DFT results

1. PbGe4O9 in P321: r²SCAN net magnetic moment μ 0.00 Bohr magnetons per atom
2. LaTaSi3 in P63/mmc: r²SCAN net magnetic moment μ 0.00 Bohr magnetons per atom
3. Pd6CuSn2 in P42/mnm: r²SCAN net magnetic moment μ 0.00 Bohr magnetons per atom
4. KBa7Sr8O16 in C2/m: r2SCAN0 (remark: the magnetic order is undecided) net magnetic moment μ 0.03 Bohr magnetons per atom
5. Y3PtO in Cmcm: r2SCAN+rVV10 (remark: the magnetic order is undecided) net magnetic moment μ 0.00 Bohr magnetons per atom
6. MgPd2Au in I4/mmm: r²SCAN net magnetic moment μ 0.00 Bohr magnetons per atom
7. Mn2RhTe6 in P21/c: r²SCAN net magnetic moment μ 0.00 Bohr magnetons per atom
8. UIr3 in Pm-3m: r²SCAN (remark: the magnetic order is undecided) net magnetic moment μ 0.13 Bohr magnetons per atom
9. Ta3TeI6Br in P3m1: HSE06+D3 net magnetic moment μ 0.00 Bohr magnetons per atom
10. Cu15TiMo8O32 in P1: r²SCAN (remark: the magnetic order is undecided) net magnetic moment μ 0.02 Bohr magnetons per atom
11. Bi5Ga2O12 in C2/m: r²SCAN (remark: the magnetic order is undecided) net magnetic moment μ 0.05 Bohr magnetons per atom
12. In2SeS2 in Cc: r²SCAN net magnetic moment μ 0.00 Bohr magnetons per atom
13. Hf3MnFe8 in P3m1: r²SCAN net magnetic moment μ 1.58 Bohr magnetons per atom
14. Pb2SbI in R-3m: r2SCANh net magnetic moment μ 0.00 Bohr magnetons per atom
15. PbIr2O6 in P-31m: r²SCAN net magnetic moment μ 0.22 Bohr magnetons per atom
16. Sc3Se4 in I4/mmm: r²SCAN net magnetic moment μ 0.00 Bohr magnetons per atom
17. Pd2Au in I4/mmm: r²SCAN net magnetic moment μ 0.00 Bohr magnetons per atom
18. ordered In0.5Al0.5N in P3m1: r²SCAN net magnetic moment μ 0.00 Bohr magnetons per atom
19. Rb2TiTeO6 in Fm-3m: r²SCAN net magnetic moment μ 0.00 Bohr magnetons per atom
20. NaCaPd2Si in C2: r²SCAN net magnetic moment μ 0.00 Bohr magnetons per atom
21. MgAl2Si2 in P-3m1: r²SCAN net magnetic moment μ 0.00 Bohr magnetons per atom
22. Ga15Mo8SbO48 in Fmm2: r2SCANh (remark: the magnetic order is undecided) net magnetic moment μ 0.00 Bohr magnetons per atom
23. LiSc4Se5 in I4/m: r²SCAN net magnetic moment μ 0.00 Bohr magnetons per atom
24. WMo in Cmmm: r²SCAN net magnetic moment μ 0.00 Bohr magnetons per atom